Q: What does PBEsol + defect scattering theory give for a V(Al) center in AlCu (C2/m) (Al(4i) site with dNN = 2.43 Å (to Cu), cell angle β = 125°) (remark: not checked against measurements)?
A: The Tr(Δρ0)/(3c) (c → 0) is 8.82 μΩ cm per at.%.

Task: estimate the optB88-vdW//rev-vdW-DF2 result for the reaction Ti(CH3CH(CH3)O)4(g) + 5 AlH3(N(CH3)3)(g) → TiAl(s) + 4 AlH2(CH3CH(CH3)O)(g) + 5 N(CH3)3(g) + 7/2 H2(g) (remark: this method missed its lab check, putting depositions too far uphill).
Answer: reaction energy without zero-point or thermal corrections 4.33 eV, Gibbs free energy change at 200 °C for gaseous reactants and products each at 1 bar -0.58 eV, Gibbs free energy change at 300 °C for gaseous reactants and products each at 1 bar -1.51 eV and Gibbs free energy change at 400 °C for gaseous reactants and products each at 1 bar -2.44 eV

Q: What does B2GP-PLYP-D3(BJ)//ωB97X-D3(BJ) give for the Cl-loss channel forming WF2⁻ in DEA to gaseous WF2Cl (remark: not checked against measurements; a ground state's spin is unsure)?
A: The thermochemical threshold at 0 K is 2.97 eV.

Task: estimate the transition-state theory on ωB97M-V//r2SCAN+rVV10 result for the reaction O-H* + Ru(EtCp)2 → O-Ru(EtCp)* + EtCpH (Ru(EtCp)2 = bis(ethylcyclopentadienyl)ruthenium) at a full inhibitor layer of (dimethylamino)trimethylsilane (bound by SiMe3(NMe2) + H* → SiC3H9* + C2H7N; 2.5 per nm²), less one molecule per cell, on SiO2(101) (α-cristobalite, 4.9 single SiOH/nm²) (10 Pa gas pressure, 1.63 nm² cell) (remark: not checked against measurements; from a constrained structure, not a true saddle; the separated products may be too high; with estimated vibrations).
Answer: base-10 logarithm of the per-site net rate in s⁻¹ at 150 °C, assuming no competing reactions -25.8, base-10 logarithm of the per-site net rate in s⁻¹ at 250 °C, assuming no competing reactions -21.5 and base-10 logarithm of the per-site net rate in s⁻¹ at 350 °C, assuming no competing reactions -18.6